Calculations on IrCl(CO)3(ads) on B-precovered Ir(111) with an B areal density of 21.3 × 10^14 cm⁻² (1.03 nm² cell) with RPBE//rev-vdW-DF2 (remark: the same calculation in rev-vdW-DF2 missed its lab check on clean surfaces; the surface itself rearranges; an adsorbed state may be short-lived; the search may have missed a lower arrangement of the layer) yield an adsorption energy, with more negative values meaning stronger binding of -0.68 eV.
With HSE06 on r2SCAN+rVV10 geometries, we obtain for polar orthorhombic Hf0.5Zr0.5O2 whose cation sites are 3.12% Al and 3.12% Sc, with 1.56% of the O sites vacant to compensate (stress-free, one quasi-random Hf15Zr15AlScO63 cell) (remark: not checked against measurements) a computed energy gap (counting any defect levels) of 5.31 eV.
Calculations on a top Sn atom (originally bonded to 5 O and 1 F) carrying 1 dmae (the surface has 1 F fewer; dmae = 2-dimethylaminoethoxide) on fluorinated rutile SnO2(110) slab with 9.3 surface F per nm² (1.29 nm² cell) with r2SCAN+rVV10 (remark: a ligand is more a radical than an anion; a state may be metastable; its electronic state is in doubt; sensitive to the slab's thickness) yield a Bader charge q of the tin atom of 2.60 e, a combined Bader charge of the ligands of 0.10 e, an outward relaxation of the Sn atom of 0.00 angstrom, a d_min(Sn–surface) of 2.07 angstrom and a N_b(Sn–surface), remaining of 5.
Calculations on a top Sn atom (originally bonded to 6 F) carrying 1 NH2 (the surface has 1 F fewer) on SnF4 (001) (1.65 nm² cell) with r2SCAN+rVV10 yield a Bader charge q of the tin atom of 2.76 e, a combined Bader charge of the ligands of -0.41 e, an outward relaxation of the Sn atom of 0.05 angstrom, a d_min(Sn–surface) of 2.05 angstrom and a N_b(Sn–surface), remaining of 3.